| compound | case | theory | remark | result |
|---|---|---|---|---|
| a-InGaZnO4 (low density, 5.53 g/cc) | Ga atom (bonded to 4 O; 4.00 Å from the defect) at an O vacancy holding two H (charge 0; as two H on metals; the missing O was bonded to 2 In and 1 Zn; nearest metals In at 2.0 Å, Zn at 2.1 Å, In at 2.1 Å, Zn at 3.6 Å and Zn at 3.6 Å) | DFT-r2SCAN | such values missed their lab check; a learned potential made the glass | quadrupole coupling C_Q of ⁷¹Ga 11.3 MHz; field-gradient asymmetry η 0.77 |
| amorphous Ga2O3 | Ga atom (bonded to 4 O; 3.54 Å from the defect) at an O vacancy holding two H (charge +2; as one H on metal and a hydroxyl; the missing O was bonded to 3 Ga; nearest metals Ga at 1.8 Å, Ga at 1.9 Å, Ga at 2.4 Å, Ga at 3.1 Å and Ga at 3.5 Å) | LAK on r²SCAN geometries | such values missed their lab check; a learned potential made the glass | quadrupole coupling C_Q of ⁷¹Ga 33.5 MHz |